DFT results

[DFT-r2SCAN] Ca2FeNi3P4 (space group No. 115): shear modulus = 58.3 GPa, Young's modulus = 149 GPa, Poisson ratio = 0.28, density = 4.97 g/cm³, hydrostatic bulk modulus = 114 GPa, universal anisotropy index = 0.15
[r2SCAN+SOC] C15H15ClN2O3 (space group P-1): valence spin splitting = 0.00 meV, valence spin splitting coefficient α = 0.00 eV Å, conduction spin splitting = 0.00 meV, conduction spin splitting coefficient α = 0.00 eV Å
[DFT-r2SCAN] Ni4Si (space group No. 87): shear modulus = 70.7 GPa, Young's modulus = 193 GPa, Poisson ratio = 0.36, density = 8.37 g/cm³, hydrostatic bulk modulus = 238 GPa, universal anisotropy index = 2.6
[r2SCAN+U shifted to the HSE06 gap] KYbFeO3 (space group No. 63): calculated onset above band gap = 0.00 eV, onset of direct absorption at 10 per μm = 2.54 eV, direct absorption at 589 nm = 0.00 per μm, efficiency of an ideal solar cell 0.5 μm thick by direct absorption = 13.7 %
[r2SCAN+rVV10 shifted to the HSE06 gap] AgPtH2Cl8 (space group No. 12): refractive index at long wavelengths = 2.31, electronic permittivity = 5.32, birefringence at long wavelengths = 0.715, birefringence at 589 nm = 1.754, onset of direct absorption at 1 per μm = 1.24 eV, calculated onset above band gap = 0.10 eV
[DFT-r2SCAN] Zr2Cu2Au (space group No. 127): mean interband ε2 from 800 to 2500 nm = 25
[DFT-r2SCAN] V2Fe (space group I4/mmm): formation energy = -0.09 eV/atom
[DFT-r2SCAN] Hf4RhAu (space group No. 123): plasma frequency = 3.94 eV, rms Fermi velocity = 4.84 ×10⁵ m/s, resistivity times mean free path = 15.9 ×10⁻¹⁶ Ω m², lowest plasma frequency = 2.61 eV, highest plasma frequency = 4.45 eV, resistivity times mean free path along best axis = 12.5 ×10⁻¹⁶ Ω m²
[DFT-r2SCAN] MnCo2GaN (space group P4/mmm): plasma frequency = 3.60 eV, rms Fermi velocity = 3.24 ×10⁵ m/s, resistivity times mean free path = 13.3 ×10⁻¹⁶ Ω m², lowest plasma frequency = 3.08 eV, highest plasma frequency = 4.47 eV, resistivity times mean free path along best axis = 8.22 ×10⁻¹⁶ Ω m²
[r2SCAN+rVV10] Sn3TeS2 (space group No. 71): states at the Fermi level = 0.030 per eV per atom
[DFT-r2SCAN] Sc5Bi3 (space group No. 193): net spin moment (with spin-orbit coupling) = 1.73 μB per formula unit
[DFT-HSE06] normal spinel Mg2SnO4: calculated band gap = 3.77 eV
[DFT-r2SCAN] CaGa3Ge (space group Cm): shear modulus = 29.0 GPa, Young's modulus = 74.2 GPa, Poisson ratio = 0.28, density = 5.16 g/cm³, hydrostatic bulk modulus = 53.2 GPa, universal anisotropy index = 0.95
[r2SCAN+rVV10] RbKNiH6 (space group No. 156): formation energy = -0.23 eV/atom
[DFT-r2SCAN] ordered Hf0.25Ti0.75Pd3 (space group No. 123): reflectance (450 nm) = 57 %, reflectance (550 nm) = 66 %, reflectance (633 nm) = 65 %, reflectance (650 nm) = 64 %
[DFT-HSE06] Cs2InW3O12 (space group No. 166): calculated gap of one spin = 4.04 eV
[DFT-r2SCAN] Ni2Cu8Zn (space group C2/m): states at the Fermi level per eV per atom of its element (Ni 3d) = 0.74, states at the Fermi level per eV per atom of its element (Cu 3d) = 0.11, states at the Fermi level per eV per atom of its element (Zn 3d) = 0.011
[DFT-r2SCAN] LaSc2Ag2 (space group No. 127): electrons per atom (filled shells, Ag 4d) = 9.7, band centre from the Fermi level (filled shells, Ag 4d) = -5.28 eV
[r2SCAN+rVV10] C12H7CuN6O2 (space group No. 4): energy above hull = 294 meV/atom, cohesive energy = 5.29 eV/atom, density = 1.73 g/cm³
[r2SCAN+rVV10] K3ScCl6 (space group P21/c): mean Bader basin volume (K) = 21.1 Å³, mean Bader basin volume (Sc) = 9.6 Å³, mean Bader basin volume (Cl) = 32.9 Å³
[DFT-r2SCAN] Mg2Rh5PdB2 (space group No. 127): plasma frequency = 4.39 eV, rms Fermi velocity = 3.87 ×10⁵ m/s, resistivity times mean free path = 11.3 ×10⁻¹⁶ Ω m², lowest plasma frequency = 2.36 eV, highest plasma frequency = 6.83 eV, resistivity times mean free path along best axis = 5.10 ×10⁻¹⁶ Ω m²
[DFT-r2SCAN] Cu3VTe2Se2 (space group Cmm2): distance to the next valence band = 0.02 eV
[r2SCAN+rVV10 shifted to the HSE06 gap] CsSb2 (space group No. 12): refractive index at 589 nm (at 18° from a) = 3.05, refractive index at 589 nm (at 33° from c) = 4.10, refractive index at 589 nm (along b) = 4.34
[DFT-r2SCAN] UCo2Zn20 (space group No. 227): magnetisation = 0.071 T, spin polarisation at Fermi level = 17 %